Computed values

InGaZnO4 in the amorphous phase, O atom (bonded to 1 In, 1 Ga and 2 Zn; 3.46 Å from the defect) at an O vacancy (charge 0; the missing O was bonded to 2 In, 1 Ga and 1 Zn; nearest metals Ga at 1.4 Å, In at 2.0 Å, Zn at 2.5 Å, In at 2.7 Å and Zn at 3.2 Å) / HSE06 on r²SCAN geometries (remark: such values missed their lab check; a learned potential made the glass) / ¹⁷O quadrupole coupling constant (C_Q): 3.30 MHz